First-principles data

amorphous-phase InGaZnO4, Zn atom (bonded to 4 O; 3.23 Å from the defect) at interstitial H (charge -1; as H on metal; nearest metals In at 1.9 Å, In at 1.9 Å, Ga at 2.8 Å, Ga at 2.8 Å and Zn at 3.2 Å)
functional: HSE06 on r2SCAN geometries
remark: such values missed their lab check; a learned potential made the glass; usually not the lowest form at this charge; includes a lasting rearrangement of the glass
C_Q(⁶⁷Zn): 33.6 MHz